First-principles data

InAl₃As₄ (indium aluminum arsenide) in P4̄3m, Si replacing As (Si_As), alloy with ordered site occupancies; DD-RSH-CAM (remark: not converged with the cell's size; this method missed its lab check on levels); zero-phonon line energy E_ZPL for capture of an electron by the defect with charge 0 1.86 eV; reorganisation energy λ for electron capture by a centre of charge 0 0.28 eV; ⟨ħω⟩ (e⁻ capture, initial q = 0) 32 meV; lower bound on the Huang–Rhys factor S for electron capture in charge state 0 8.9; classical barrier height E_b for radiationless electron capture at defect charge 0 2.19 eV; peak emission energy E_em for electron capture at charge 0 (if radiative) 1.57 eV